## RhPd5 (space group P4/mmm, No. 123)
SevenNet-0 (machine-learned potential) results
energy of formation: 0.0 eV per atom

## Pt2Ni3Si2 (space group C2/m, No. 12)
r2SCAN-L results
energy of formation: -0.5 eV per atom

## Ba3AlO (space group Pm-3m, No. 221)
r²SCAN results
energy of formation: -1.2 eV per atom

## AlInGa6As2Sb6 (space group Cm)
GGA-PBEsol results
energy of formation: -0.1 eV per atom